DFT results

Compound & System & Method & Remark & Result \\
\hline
GeH3-H Ge-H oxidation by H2O2 with NH3, aqueous & 3 additional explicit water molecules, 1 M preassociated etchant, single-step oxidation & LC-ωPBE-D3(BJ)/SMD//B3LYP-D4 & this method missed its lab check; B3LYP-D4 and ωB97M-V disagree, so the saddle may be misplaced; ωB97M-V's barriers for Ge and SiGe are far above those from measured etch rates & Gibbs energy barrier at 25 °C (largest rise from the reactants or any minimum reached first) 186.3 kJ/mol; log10 of the Eyring rate per bond in s⁻¹ (25 °C, 1 mol/L of preassociated etchant) -19.8 \\
Zr(OH)3-OZr(OH)3 + NH2OH(aq) (Zr–O cleavage, attack via the etchant's O, ZrO2 cluster model) & 3 additional explicit water molecules, 1 M etchant, pathway in which the metal first binds the incoming group & PBE0-D3(BJ)/SMD//B3LYP-D4 & this method missed its lab check; the metal has fewer neighbors than in many solids, so may react far more easily than its film; the metal may hold too few waters; ωB97M-V's barriers on metals are below measured ones; forms with a further bridge, which can be much lower, were left out & Gibbs energy barrier at 25 °C (largest rise from the reactants or any minimum reached first) 44.1 kJ/mol; log10 of the Eyring rate per bond in s⁻¹ (25 °C, 1 mol/L of etchant) 5.1 \\
the aqueous cleavage of the Si-O bond of Si(OH)3-OAs(OH)2 (a cluster model of arsenic-doped oxide) by HF2⁻ with NH4⁺ & 3 further explicit waters, etchant at 1 mol/L, its parts already together, associative path & ωB97M-V/C-PCM//B3LYP-D4 & this method missed its lab check & Gibbs energy barrier at 25 °C (largest rise from the reactants or any minimum reached first) 45.1 kJ/mol; log10 of the Eyring rate per bond in s⁻¹ (25 °C, 1 mol/L of preassociated etchant) 4.9 \\
the aqueous oxidation of the Si-Sb bond of SiH2(OH)-SbH2 (a cluster model of antimony-doped silicon) by peracetic acid with HF & 3 further explicit waters, etchant at 1 mol/L, its parts already together, one-step oxidation & ωB97M-V/SMD//B3LYP-D4 & this method missed its lab check & Gibbs energy barrier at 25 °C (largest rise from the reactants or any minimum reached first) 76.4 kJ/mol; log10 of the Eyring rate per bond in s⁻¹ (25 °C, 1 mol/L of preassociated etchant) -0.6 \\